First-principles data

Al$_3$Ir [P6$_3$/mmc], Al-Ir divacancy
functional: r²SCAN
remark: this method missed its lab check on diffusion in compounds; a lower path may exist; may not be converged with the cell's size; the crystal distorts easily, so it may depend on the cell
E$_m$ along c: 3.77 eV
migration energy along c, referenced to the lowest-energy metastable state on the migration path: 3.66 eV

CoSi$_2$ [Fm$\bar{3}$m], Ni diffusion via vacancies, on Co's site, paired with a vacancy of Co
functional: optB86b-vdW on r²SCAN geometries
remark: not checked against measurements; an upper bound; activation energies built on it missed their lab check
E$_m$ (3D): 2.50 eV
energy of the highest solute–vacancy exchange transition state above the lowest-energy solute–vacancy pair: 2.27 eV

θ-Al$_2$O$_3$, migration of the H interstitial, path: the lowest for long-range travel along one line, charge +1
functional: GGA-PBEsol
remark: not checked against measurements
migration barrier: 0.18 eV
migration volume (positive if pressure raises the barrier): -1.6 Å^3
strain derivative of the migration barrier for biaxial strain in the (001) plane (tensile positive): 31 meV/%
strain coefficient of the migration energy under uniaxial tension along [100]: 15 meV/%

α-GaN, migration of the P interstitial, path: the lowest for long-range travel within one plane, charge +3
functional: GGA-PBEsol
remark: not checked against measurements
migration barrier: 1.07 eV
migration volume (positive if pressure raises the barrier): 2.1 Å^3
strain derivative of the migration barrier for biaxial strain in the (001) plane (tensile positive): -249 meV/%
smallest signed change in migration barrier per unit tensile strain over all orientations, uniaxial stress along [100]: -149 meV/%
max. dE_m/dε over orientations (uniaxial stress ∥ [100], tensile ε > 0): -43 meV/%

diffusion of the Al vacancy in bulk CsCl-type IrAl
functional: r²SCAN
remark: not checked against measurements
migration energy: 2.51 eV

TiAlN$_2$ [I4$_1$/amd], migration of the Cu interstitial, an ordered alloy
functional: PBEsol on r²SCAN geometries
remark: not checked against measurements
E$_m$ (3D): 0.99 eV
highest saddle-point energy along the Cu diffusion path relative to bulk Cu: 8.55 eV

o-HfO$_2$ [Pca2$_1$], migration of the Cu interstitial, path: the lowest for long-range travel along one line, charge +2
functional: GGA-PBEsol
remark: not checked against measurements
migration barrier: 1.74 eV
migration volume (positive if pressure raises the barrier): 1.8 Å^3

beta-Si$_3$N$_4$ [P6$_3$/m], migration of the Fe interstitial, path: the lowest for long-range travel along one line, charge 0
functional: HSE
remark: not checked against measurements
migration barrier: 0.41 eV
migration volume (positive if pressure raises the barrier): 1.5 Å^3

NiAl [Pm-3m], Ti migration by the vacancy mechanism, on Al's site, paired with a vacancy of Al
functional: PBEsol on r²SCAN geometries
remark: not checked against measurements; an upper bound; activation energies built on it missed their lab check
E$_m$ (3D): 2.01 eV
energy of the highest solute–vacancy exchange transition state above the lowest-energy solute–vacancy pair: 1.89 eV

W [Im$\bar{3}$m], Cu diffusion via vacancies, on W's site, paired with a vacancy of W
functional: RPBE on r²SCAN geometries
remark: not checked against measurements
E$_m$ (3D): 1.75 eV
energy of the highest solute–vacancy exchange transition state above the lowest-energy solute–vacancy pair: 0.46 eV
vacancy–solute binding energy, positive for attraction: 0.24 eV

Al$_3$Ta [I4/mmm], Al self-interstitial, D022 structure
functional: RPBE
remark: the same calculation in r2SCAN missed its lab check on diffusion in compounds
activation energy for migration within the ab plane: 1.03 eV
activation enthalpy of diffusion perpendicular to c, ΔH$_f$ + ΔH$_m$, at stoichiometry and 300 °C: 4.96 eV
E$_m$ along c: 1.59 eV
activation enthalpy for diffusion parallel to c, ΔH$_f$ + ΔH$_m$, at stoichiometry and 300 °C: 5.51 eV

3C-SiC [F-43m], N migration by the vacancy mechanism, path: the lowest for long-range travel, on C's site, paired with a vacancy of C, charge +1
functional: GGA-PBEsol
remark: not checked against measurements
migration barrier: 3.60 eV

NbC [Fm$\bar{3}$m], migration of the W interstitial
functional: r²SCAN
remark: not checked against measurements
E$_m$ (3D): 0.39 eV
highest saddle-point energy along the W diffusion path relative to bulk W: 10.54 eV

α-quartz SiO2 [P3221], S migration by the interstitial mechanism, path: the lowest for long-range travel along one line, charge -2
functional: HSE
remark: not checked against measurements
migration barrier: 0.46 eV

ZrN [Fm$\bar{3}$m], Ni diffusion via vacancies, on N's site, paired with a vacancy of N
functional: r²SCAN
remark: not checked against measurements; activation energies built on it missed their lab check
E$_m$ (3D): 3.09 eV
energy of the highest solute–vacancy exchange transition state above the lowest-energy solute–vacancy pair: 2.72 eV

CuAu-I ordered InGaAs$_2$ [P$\bar{4}$m2], migration of the P interstitial, an ordered alloy, path: the lowest for long-range travel within one plane, charge +1
functional: HSE
remark: not checked against measurements
migration barrier: 0.85 eV

fcc Cu, v$_{Cu}$-mediated Ni$_{Cu}$ diffusion, path: the lowest for long-range travel
functional: RPBE
migration barrier: 1.00 eV

diffusion of the Co self-interstitial along the coincidence interface of Si-terminated CoSi2(111) with two sheets of graphene, matched at 3:7 surface cells, rotated by 10.9°, graphene strained by 0.1% and 0.1%
functional: RPBE+D4
remark: the same calculation in r2SCAN missed its lab check; an idealized interface; not relaxed in its magnetic state; a lower path may exist
migration barrier along [$\bar{1}$01]: 2.07 eV
migration barrier along [1$\bar{2}$1]: 2.07 eV

Zr$_4$Al$_3$ [P6/mmm], missing Zr atom
functional: r²SCAN
remark: this method missed its lab check on diffusion in compounds; uses lower magnetic states in which it wasn't relaxed
E$_m$ along c: 0.32 eV
activation enthalpy for diffusion parallel to c, ΔH$_f$ + ΔH$_m$, at stoichiometry and 300 °C: 2.63 eV

TiSi2 [Fddd], Ru migration by the interstitial mechanism, axes a < b < c
functional: PBEsol on r²SCAN geometries
remark: not checked against measurements
migration energy along [110]: 0.36 eV
E$_m$ (3D): 0.45 eV
highest saddle-point energy along the Ru diffusion path relative to bulk Ru: 3.02 eV

diamond (C), migration of the B interstitial, path: the lowest for long-range travel, charge +1
functional: r²SCAN
migration barrier: 0.78 eV

Al vacancy on Al-terminated θ-CuAl2(110), top atoms shifted to the lowest form found in the cut's own cell
functional: GGA-PBEsol
remark: the same calculation in r2SCAN missed its lab check on pure metals' adatoms; the path runs obliquely to this direction
migration barrier along [1$\bar{1}$1]: 0.75 eV
diffusion activation energy Q = E$_f$ + E$_m$ along [1$\bar{1}$1], stoichiometric crystal at 300 °C: 1.27 eV
hopping barrier across [1$\bar{1}$1]: 0.76 eV
sum of formation and migration energies for diffusion across [1$\bar{1}$1], stoichiometric composition at 300 °C: 1.28 eV

MnP-type NiSi, v$_{Ni}$-mediated Ag$_{Ni}$ diffusion, path: the lowest for long-range travel
functional: GGA-PBEsol
remark: not checked against measurements
migration barrier: 2.62 eV

Nb$_4$N$_3$ [I4/mmm], Cu diffusion via vacancies, on Nb's site, paired with a vacancy of Nb
functional: r²SCAN
remark: not checked against measurements; activation energies built on it missed their lab check
migration barrier within the (001) plane: 3.66 eV
upper bound on the barrier to 3D long-range migration, E$_m$: 4.03 eV
energy of the highest solute–vacancy exchange transition state above the lowest-energy solute–vacancy pair: 0.92 eV

HfN [Fm-3m], Mn migration by the interstitial mechanism
functional: RPBE on r²SCAN geometries
remark: not checked against measurements
E$_m$ (3D): 0.71 eV
highest saddle-point energy along the Mn diffusion path relative to bulk Mn: 7.87 eV

TaSi$_2$ [P6$_2$22], migration of the Au interstitial
functional: r²SCAN
remark: not checked against measurements
migration energy along [100]: 1.23 eV
E$_m$ (3D): 1.24 eV
highest saddle-point energy along the Au diffusion path relative to bulk Au: 5.95 eV

diffusion of the N vacancy along the (0001) twin boundary in WC-type TaN
functional: GGA-PBEsol
remark: not checked against measurements
migration barrier along [11$\bar{2}$0]: 4.08 eV
migration barrier along [$\bar{1}$100]: 4.08 eV
lowest-direction migration energy relative to bulk: 0.19 eV
migration barrier in the easiest direction minus the bulk's, plus the segregation energy: -1.66 eV

diffusion of the Si vacancy along the coincidence interface of Si-terminated CoSi2(111) with Ru(0001), matched at 7:13 surface cells, rotated by 5.2°, Ru strained by 2% and 2%
functional: GGA-PBEsol
remark: the same calculation in r2SCAN missed its lab check; an idealized interface
migration barrier along [$\bar{1}$01]: 1.30 eV
migration barrier along [1$\bar{2}$1]: 1.30 eV
lowest-direction migration energy relative to bulk: -0.43 eV
migration barrier in the easiest direction minus the bulk's, plus the segregation energy: -1.03 eV

fcc Ir [Fm-3m], C migration by the interstitial mechanism, path: the lowest for long-range travel
functional: GGA-PBEsol
migration barrier: 1.70 eV

TiTaN$_2$ [I4$_1$/amd], migration of the Co interstitial, an ordered alloy
functional: r²SCAN
remark: not checked against measurements
migration energy along [010]: 0.78 eV
E$_m$ (3D): 0.86 eV
highest saddle-point energy along the Co diffusion path relative to bulk Co: 6.28 eV

TiN [Fm$\bar{3}$m], Al diffusion via vacancies, on Ti's site, paired with a vacancy of Ti
functional: PBEsol on r²SCAN geometries
remark: not checked against measurements; activation energies built on it missed their lab check
E$_m$ (3D): 3.92 eV
energy of the highest solute–vacancy exchange transition state above the lowest-energy solute–vacancy pair: 2.55 eV

the Al adatom on Al-terminated D513 Ni2Al3(0001), ideal cut, lowest-energy termination
functional: GGA-PBEsol
remark: the same calculation in r2SCAN missed its lab check on pure metals' adatoms; this ideal face wouldn't be stable in equilibrium
migration barrier: 0.61 eV